Calculated properties

## NiPtSi2 in P21/m
Eliashberg theory (on r2SCAN's linear response, with PBEsol's spin-orbit correction) results
r2SCAN λ⟨ω²⟩ with spin-orbit correction where applied: 273 meV²
logarithmic average phonon frequency ω_log in r2SCAN, including any spin-orbit correction: 19.1 meV

## Y2O4 in C2/m
HSE06 results
theoretical E_g^dir: 5.91 eV

## LiInO2 in I41/amd
r2SCAN with the gap of HSE06, with independent particles results
film extinction coefficient at 193 nm: 0.44
193 nm refractive index (RI) of the film: 2.19

## SbAsTe3 in C2/m, (40-1) surface
r2SCAN+rVV10 results
surface energy per unit area: 0.28 J m-2

## TaLa4N5 in I4/m
r²SCAN results
atomic volume: 16.4 A^3/atom

## Zn3Se2S in Cc
r²SCAN results
r2SCAN Boltzmann-transport lattice thermal conductivity κ_l along the best-conducting direction at 300 K: 15.59 W/(m·K)
lattice thermal conductivity enhancement on isotopic purification at 300 K (r2SCAN): 3.83 %

## ZrOTe in P4/nmm, temperature: 300
HSE06+D3 results
lattice contribution to the thermal conductivity at 300 K, maximum over all directions (Boltzmann transport, HSE06): 15.58 W/(m·K)
mean lattice contribution to the thermal conductivity at 300 K with all elements monoisotopic (Boltzmann equation, HSE06): 11.73 W/(m·K)
four-phonon scattering rate normalized to the total rate for heat-carrying phonons at 300 K (BTE at the HSE06 level): 3.4 %
Λ_50 at 300 K (phonon BTE, HSE06): 42.4 nm
lattice contribution to the a-axis thermal conductivity at 300 K (HSE06 + BTE): 15.58 W/(m·K)
HSE06-BTE κ_l ∥ b at 300 K: 15.58 W/(m·K)

## Al3Sr3N5 in P-1
a fit to the RPA's screening (on r2SCAN's bands) results
range-separation parameter of the model dielectric function: 1.33 Å⁻¹

## RbMoBr6 in R-3m
r2SCAN+U+rVV10 results
remark: the magnetic order is undecided
net magnetization: 0.12 Bohr magnetons per atom

## SnCoZr in P-62m
r²SCAN results
E_f: -0.44 eV/atom

## ordered Zr0.125Ti0.875N in Fm-3m
r²SCAN results
calculated density: 5.68 g/cm³
signed distance to the hull of all other phases (positive above): 33 meV per atom
atomisation energy per atom: 6.71 eV/atom
total density of states (TDOS) at E_F: 0.43 per eV per atom

## Zn4MoHf in F-43m
HSE06, intrinsic part, bands filled at 300 K results
spin-Hall conductivity (SHC) at the HSE06 level: -83 ħ/e S/cm
σ_SH (HSE06, spin ∥ spin current): 0 ħ/e S/cm